Within GGA-PBEsol, W at the Cu(111)/TiN(111) coincidence interface with N-terminated TiN (interfacial solute density of one atom per 0.66 nm², 4:3 surface cells in coincidence at 30°, TiN side strained by -2.4% and -2.4%) (remark: the same calculation in r2SCAN missed its lab check; an idealized interface, with no sites tried inside the TiN; the two sides sheared, so it depends on the coverage) is found to have a Rice-Wang change in the work of separation per solute atom (negative if embrittling) (solute on the Cu fracture surface) of 2.04 eV. An O atom (bonded to 1 In and 2 Ga; 3.64 Å from the defect) at interstitial H (charge -1; as a hydroxyl; nearest metals Ga at 2.5 Å, Ga at 2.5 Å, Ga at 2.5 Å, Ga at 2.6 Å and In at 2.8 Å) in amorphous oxide of In and Ga in the atomic ratio 1:2 was studied in r²SCAN (remark: not checked against measurements; a learned potential made the glass; metals trap two of the electrons, and in HSE06 such forms are almost never as stable as charge +1; includes a lasting rearrangement of the glass; without the cell's charged background, about 0.2 eV higher per unit of positive charge; with the core hole its sign may differ), where its initial-state O 1s binding-energy shift (relative to its element's mean in the defect-free film) equals -0.47 eV and its initial-state O 1s binding-energy shift (relative to the same atom without the defect) equals -0.24 eV. Within r²SCAN+rVV10, C on Te's site in Mg3CdTe4 (space group P-43m) (an ordered alloy) (remark: this charge state isn't settled) is found to have a distance from the C atom to its nearest neighbour, Te (charge +2) of 2.07 Å, a displacement of the C atom from the lattice site (charge +2) of 1.20 Å, a distance from the C atom to its nearest neighbour, Te (charge +1) of 2.18 Å, a displacement of the C atom from the lattice site (charge +1) of 1.33 Å, a distance from the C atom to its nearest neighbour, Mg (charge 0) of 2.29 Å and a displacement of the C atom from the lattice site (charge 0) of 0.06 Å. Nb_{C} in carbon (C) (space group No. 227) (charge -1, spin 1, about Td symmetry, nucleus: C with 4 C at 1.54 Å, 4.36 Å from the atom with the most spin, mean of 12 alike) was studied in HSE, where its isotropic ¹³C hyperfine coupling a equals 1.54 MHz, its axial ¹³C hyperfine coupling b (A∥ = a + 2b) equals 0.25 MHz, its net spin on the atom (in its Voronoi cell) equals 0.002 electrons and its net p spin on the atom (in its PAW sphere) equals 0.001 electrons. Within HSE06 on r²SCAN geometries, an In atom (bonded to 5 O and 1 H; to 6 O without the defect; 2.03 Å from the defect) at an O vacancy holding one H (charge +1; as H on metal; the missing O was bonded to 2 In and 2 Zn; nearest metals Zn at 1.8 Å, In at 2.2 Å, In at 2.2 Å, Zn at 2.9 Å and Zn at 3.5 Å) in a-In–Ga–Zn–O with cation ratio In:Ga:Zn = 5:1:3 (remark: such values missed their lab check, which had only other elements; a learned potential made the glass) is found to have a quadrupole coupling C_Q of ¹¹⁵In of 112 MHz. An O atom (bonded to 1 In and 2 Ga at 1.78 to 2.17 Å) in a-In–Ga–Zn–O with cation ratio In:Ga:Zn = 1:4:1 (quenched sample no. 7, free of defects) was studied in r²SCAN with semicore states (remark: such values missed their lab check; a learned potential made the glass), where its quadrupole coupling C_Q of ¹⁷O equals 4.92 MHz. Within RPBE//rev-vdW-DF2, the reaction SiH3N(CH3)2* → N(CH3)2* + SiH3* on Si-terminated MnP-type RhSi(011) (axes b < a < c) precovered with 3.8 N(CH3)2 per nm² (1.58 nm² cell) (remark: an adsorbed state may be short-lived; it may split as it lands; the layer rearranges into a higher form than its reference, and a lower one may exist; only an estimate, as no saddle converged; the reactant is unbound in this method, so this means little) is found to have an activation barrier from the adsorbed reactant of 1.39 eV. TaF5 adsorbed on Al-terminated Al3Ta(110) precovered with 17.9 Ta per nm² (1.4 nm² cell) was studied in rev-vdW-DF2 (remark: an adsorbed state may be short-lived; it may split as it lands), where its shortest bond from adsorbate Ta to surface Ta equals 2.88 Å, its shortest bond from adsorbate F to surface Ta equals 2.07 Å and its longest Ta-F bond length within the adsorbate equals 2.17 Å. the reaction CH3CHO* → CH3CO* + H* on Pt(111) was studied in r²SCAN+rVV10//rev-vdW-DF2 (remark: not checked against measurements), where its reaction energy (each species adsorbed separately) equals -0.94 eV. Within ωB97M-V/C-PCM//B3LYP-D4 with no outer waters, the aqueous half-reaction [TiOCl4]²⁻ + H2O + H⁺ + e⁻ ⇌ [TiCl4(OH)(H2O)]²⁻ (remark: the same calculation in ωB97M-V/SMD missed its lab check) is found to have a standard reduction potential vs SHE of 0.16 V. Within transition-state theory with Eckart tunneling on r²SCAN-D4//ωB97X-D3(BJ), the gas-phase oxidative addition IrCl3 + N2H4 → Ir(NH2)2Cl3 (remark: the same calculation in ωB97M-V missed its lab check on rates; needs a change of spin, so may be far slower; overstated, as the saddle lies below the reactants; may be far slower at low pressure; strong spin-orbit coupling is left out) is found to have a log10 of the rate constant in cm³ molecule⁻¹ s⁻¹ (100 °C, triplet path, high-pressure limit) of -9.4, a log10 of the rate constant in cm³ molecule⁻¹ s⁻¹ (200 °C, triplet path, high-pressure limit) of -9.4, a log10 of the rate constant in cm³ molecule⁻¹ s⁻¹ (300 °C, triplet path, high-pressure limit) of -9.6 and a log10 of the rate constant in cm³ molecule⁻¹ s⁻¹ (400 °C, triplet path, high-pressure limit) of -10.1. An O atom (bonded to 1 In and 3 Zn at 1.93 to 2.14 Å) in amorphous In-Zn oxide (In:Zn = 2:1) (defect-free, quenched sample 8) was studied in LAK on r²SCAN geometries (remark: such values missed their lab check; a learned potential made the glass), where its quadrupole coupling C_Q of ¹⁷O equals 2.10 MHz. the sublimation Zn4(C5H9O)4(Et)4(s) → Zn4(C5H9O)4(Et)4(g) (C5H9O has SMILES [O-]CC1CCC1) (molecular crystal in the I41/a structure, primitive cell of 2 formula units) was studied in PBE0-D4//rev-vdW-DF2 (remark: the same calculation in rev-vdW-DF2 missed its lab check on differences between like compounds), where its static sublimation energy (no vibrations) equals 163.1 kJ/mol, its sublimation enthalpy at 298 K equals 159.6 kJ/mol and its D4 dispersion part of the static sublimation energy equals 199.0 kJ/mol. The (Ca_{Ga}–B_{Ga}) defect complex in wurtzite gallium nitride (space group No. 186) (charge -1, atom: B with 3 N at 1.46 to 1.56 Å, part of the defect) was studied in PBEsol ΔSCF on r²SCAN geometries (remark: such values missed their lab check, which had only other elements), where its core-level B 1s binding-energy shift (relative to B on Ga's site at charge 0) equals -0.80 eV. Ti_{Al} in wurtzite aluminum nitride (charge 0, spin 1/2, about Cs symmetry, nucleus: Ti with 4 N at 1.96 to 2.06 Å, part of the defect and with the most spin) was studied in PBEsol on HSE06 geometries (remark: not checked against measurements), where its quadrupole coupling eQVzz/h of ⁴⁷Ti equals 33.6 MHz. Within ωB97M-V//r²SCAN+rVV10, the ligand transfer O* + Htfac → O-H* + tfac* (tfac = trifluoroacetylacetonate), which hands tfac to a top Zr atom (originally bonded to 6 O) on bare m-ZrO2(-111) surface (surface unit cell of 1.33 nm²) (remark: not checked against measurements) is found to have an adsorption energy before reaction (negative if bound) of -1.54 eV, a reaction energy (from the separated reactants to the product) of -2.69 eV and a reaction energy (from the separated reactants to the product, in the surface's lowest form found) of -2.99 eV. thermal Ru ALD (Ru(dmpd)2 + CH3OH) on Ru(10-11) (doses: 10 Pa for 2 s then 100 Pa for 10 s, with 5 s purges, dmpd: 2,4-dimethylpentadienyl) was studied in a mean-field microkinetic model on RPBE//rev-vdW-DF2 (worse than guessing on published processes) (remark: this model missed its lab check; the model has no sink for the precursor's carbon, so any that stays limits growth; no growth of Ru; that may be false, as this functional puts deposition too far uphill), where its net Ru growth per cycle (100 °C) equals 0.00 atoms/nm², its net Ru growth per cycle (200 °C) equals 0.00 atoms/nm², its net Ru growth per cycle (300 °C) equals 0.00 atoms/nm² and its net Ru growth per cycle (400 °C) equals 0.00 atoms/nm². diffusion of the substitutional Si–V_Ru complex along the [1-10]-axis Σ3 (111) symmetric tilt grain boundary of RuAl (CsCl type) was studied in GGA-PBEsol (remark: not checked against measurements; the defect's lowest form includes an antisite, and might come apart; a path might leave an antisite behind), where its migration barrier (along [1-10]) equals 2.15 eV and its migration barrier (along [11-2]) equals 2.15 eV. The (S_{Si}–Pt_{Si}) defect complex in diamond cubic silicon (charge -1, spin 1/2, about Cs symmetry, nucleus: S with 2 Si at 2.20 Å and 1 Pt at 2.40 Å, part of the defect, 2.4 Å from the atom with the most spin) was studied in HSE (remark: this charge is never the stable one; the isotropic part lacks core polarization), where its isotropic ³³S hyperfine coupling a equals -10.1 MHz and its axial ³³S hyperfine coupling b (A∥ = a + 2b) equals -1.19 MHz. the gas-phase dissociation RhCp(vtms) → Rh(vtms) + Cp (vtms: vinyltrimethylsilane) was studied in ωB97M-V//ωB97X-D3(BJ) (remark: not checked against measurements), where its bond dissociation energy at 0 K equals 3.48 eV. Within HSE06 on r²SCAN geometries, an O atom (bonded to 2 In and 1 Ga; to 3 In and 1 Ga without the defect; 3.08 Å from the defect) at an O vacancy with one H 2.3 Å away (charge -1; as H on metal; the missing O was bonded to 4 In; the metals nearest to the vacant site are Ga at 1.6 Å, In at 2.2 Å, In at 2.3 Å, In at 2.6 Å and In at 3.7 Å) in amorphous oxide of In and Ga in the atomic ratio 3:1 (remark: such values missed their lab check; a learned potential made the glass; it may ionize in a larger cell; metals trap two of the electrons, and in HSE06 such forms are almost never as stable as charge +1) is found to have a quadrupole coupling C_Q of ¹⁷O of 3.74 MHz. Within r²SCAN+rVV10//rev-vdW-DF2, H transfer from adsorbed SiHI2 to the Mo/Si-terminated tetragonal MoSi2(110) surface to give SiI2* and H* (remark: the same calculation in rev-vdW-DF2 missed its lab check) is found to have an activation barrier from the adsorbed reactant of 0.91 eV. Within r²SCAN, La dissolved in tungsten (W) (space group No. 229) (remark: this method missed its lab check on differences between solutes; may not be converged with the cell's size; this route is in doubt) is found to have an equilibrium activation energy of diffusion by vacancies, from its most stable site of 4.86 eV. Within r²SCAN+rVV10, a surface Pd atom (bonded to 9 Pd, and to Cl of the adsorbate; 0.1 Å above the adsorbate-free surface's top heavy atom; one of 6 alike) beside the adsorbed product of the step TiCl4 → TiCl3* + Cl* on bare Pd(111) (coverage 0.95 per nm²) (remark: the product may have lower forms) is found to have a shortest bond length Pd-Pd of 2.73 Å, a longest bond length Pd-Pd of 2.82 Å and a bond length Pd-Cl (to the adsorbate) of 2.65 Å. Within RPBE//r²SCAN+rVV10, the etch step (*Ge)2SiCl2 + Cl2(g) → (*Ge)SiCl3 + *GeCl (Cl2 breaking the Si-Ge back bond; once the site has reacted with 1 Cl2) on Si0.5Ge0.5(100)(2×1) with two Cl per dimer (one on each atom) (central Si with r(Si–Cl) = 2.03, 2.09 Å and r(Si–Ge) = 2.37, 2.43 Å before reaction, scissile bond 2.43 Å, A_cell = 1.22 nm²) (remark: r2SCAN+rVV10 missed its lab check on barriers; a lower path may exist; includes the strain of a crowded layer; one random arrangement of the alloy) is found to have an activation barrier (from the adsorbed state) of 0.91 eV, a transition-state energy (relative to the separated reactants) of 1.13 eV, a reverse barrier of 2.20 eV and an overall barrier (largest rise from any state to a later one) of 1.13 eV. Within r²SCAN ΔSCF, an O atom (neighbours Ga at 1.81 Å (which has 4 O), Ga at 1.87 Å (4 O), Zn at 1.92 Å (4 O); 2.65 Å from the defect) at an O vacancy (charge 0; the missing O was bonded to 1 In, 2 Ga and 1 Zn; nearest metals In at 1.6 Å, Ga at 1.7 Å, Ga at 2.3 Å, Zn at 2.8 Å and Ga at 3.4 Å) in amorphous In-Ga-Zn oxide (In:Ga:Zn = 2:3:1) (remark: not checked against measurements; a learned potential made the glass) is found to have a core-level O 1s binding-energy shift (relative to its element's mean in the defect-free film) of 0.63 eV. Within r²SCAN, Cd diffusing interstitially in niobium carbide (NbC) (space group No. 225) (remark: not checked against measurements) is found to have a migration barrier (in all three dimensions) of 3.21 eV, a solution energy at the highest saddle (against bulk Cd) of 13.46 eV, an energy of the true interstitial above the lowest form, where it takes a host atom's site of 1.47 eV and a migration barrier as a true interstitial, never resting on a host atom's site of 1.74 eV. Within r²SCAN, an In atom (with a share of the trapped electrons; neighbours O at 2.12, 2.18 and 2.50 Å; nearest metal Zn at 2.68 Å; 3.03 Å from the defect) at an O vacancy holding one H (charge -1; as H on metal; the missing O was bonded to 2 In and 2 Zn; nearest metals Zn at 1.9 Å, In at 2.1 Å, Zn at 2.7 Å, In at 3.0 Å and Ga at 3.2 Å) in a-In–Ga–Zn–O with cation ratio In:Ga:Zn = 1:1:2 (remark: such values missed their lab check, which had only other elements; a learned potential made the glass; metals trap two of the electrons, and in HSE06 such forms are almost never as stable as charge +1) is found to have a quadrupole coupling C_Q of ¹¹⁵In of 413 MHz and a field-gradient asymmetry η of 0.80. Within PBEsol on HSE06 geometries, Hg_{Al} in corundum (alumina) (charge +1, spin 1, about C3 symmetry, nucleus: O with 3 Al at 1.87 to 2.03 Å and 1 Hg at 2.17 Å, 2.17 Å from the atom with the most spin, mean of 3 alike) is found to have an isotropic ¹⁷O hyperfine coupling a of -16.9 MHz, an axial ¹⁷O hyperfine coupling b (A∥ = a + 2b) of -19.5 MHz, a quadrupole coupling eQVzz/h of ¹⁷O of -4.15 MHz and a net spin on the atom (in its Voronoi cell) of 0.232 electrons. Within harmonic transition-state theory on r²SCAN+rVV10//rev-vdW-DF2, the reaction CoCp2* → Co(cyclo[CCHCHCHCH])(Cp)* + H* on Co/Si-terminated CoSi(100) precovered with 14.1 Si per nm² (1.56 nm² cell) (remark: the same calculation in rev-vdW-DF2 missed its lab check on clean surfaces' barriers; the slab's lower magnetic state isn't used; may be too fast, as any rise to the separated fragments isn't counted) is found to have a log10 of the forward rate constant in s⁻¹ (200 °C) of 6.0, a log10 of the forward rate constant in s⁻¹ (300 °C) of 7.2, a log10 of the forward rate constant in s⁻¹ (400 °C) of 8.0 and a log10 of the reaction probability per collision from the gas (300 °C) of -2.5. The band of the bend of OH bonded to Si (mixed with the Si-O stretch of OH bonded to Si; one mode per cell) at the reacting site before the step O-Hf(OMe)3* → O-HfH(OMe)2* + H2C=O (earlier: Hf(OMe)4 monomer binds at O-H and loses OMe as MeOH) on OH-terminated α-cristobalite SiO2(101) with 4.9 single Si-OH groups per nm² (1.6 nm² supercell) was studied in GGA-PBEsol (remark: such values missed their lab check in r2SCAN+rVV10), where its harmonic wavenumber equals 883 cm-1. Within r²SCAN+rVV10, B2H6 on rutile TiO2(110) with a chlorinated surface of 2.6 terminal and 2.6 bridging Cl per nm² (not dissociated, surface concentration 0.87E14 cm-2) (remark: not checked against measurements; depends on the slab's thickness; at best metastable, as a reacted form is lower in r2SCAN+rVV10) is found to have an adsorption energy (negative if bound) of -0.67 eV.